{"compound": "an O dangling bond (backed by one Si) near the interface of SiO2 on Si(110)", "system": "5.8 Å into the amorphous SiO2 from interface 1", "method": "TASK", "remark": "one site in one model; shallow levels aren't counted", "charge state stable for all Fermi levels in the Si band gap [e]": -1}
{"compound": "N dangling bond (backed by two Si) with Se in place of the N near the interface of Si4O5N2 on Si(001)", "system": "within non-crystalline Si4O5N2, 4.5 Å from interface no. 2", "method": "HISS", "remark": "one site in one model; shallow levels aren't counted", "charge state stable for all Fermi levels in the Si band gap [e]": 0.00}